Calculated properties

| Compound | Symmetry | Functional | Remark | Energy of mixing from InGa3PAs3 and AlGa3PAs3 in the Pm structure [meV/atom] |
|---|---|---|---|---|
| AlInGa6P2As6 | Cm | PW91 | doubtful: it includes the strain energy of another functional's geometry | 0.951 |